Computed values

compound  space group  system  functional  remark  result
barium strontium nickel silicide (BaSr3Ni4Si4)  I4mm, #107  pressurized to 4 GPa  N12  -  D(E) averaged from about 0.4 eV below to about 0.4 eV above E_F 0.688 states/eV per atom
cesium indium sulfide (CsInS2)  C2/c, #15  -  r2SCAN  doubtful: two programs disagree under PBEsol  lattice constant a 8.267 angstrom